First-principles data

Crystal  Space group  Case  Theory  EA [eV]
SrZnNiF6  P-31c  (10-12) surface, terminated by 2 F over 2 F and ZnNi, from the bulk band edges  r2SCAN+U  2.46